{"compound": "Ta2FeMnO8", "space_group": "Cm, No. 8", "method": "PBE+U", "heat of formation [eV/atom]": -2.71}
{"compound": "Co9Fe", "space_group": "Amm2, No. 38", "method": "DFT-LDA", "remark": "doubtful: it includes the strain energy of another functional's geometry", "heat of formation [eV/atom]": 0.08}